Calculations on In substituting for Zn in Sc3ZnN2 [P63/mmc] (1 in 8) with r2SCAN+SOC yield a density of electronic states g(E) within roughly 0.4 eV on either side of the Fermi level of 0.439 states/eV per atom.

Calculations on a hafnium substitutional on barium in Ba3W2O9 [R-3c] (1 of 6 replaced) with BEEF-vdW (remark: doubtful: it includes the strain energy of another functional's geometry) yield a ΔE_sub of 3.61 eV.

Calculations on AcCuTeO6 [P312] with r2SCAN+D3(BJ)-ATM yield a largest atomic spin magnetic moment of 1.032 μ_B.

Calculations on a neutral Ni vacancy in Sc2Ni3Si [P63/mmc] (36-atom cell, from the pure elements) with SOGGA11 (remark: doubtful: it includes the strain energy of another functional's geometry) yield a formation enthalpy of 1.87 eV.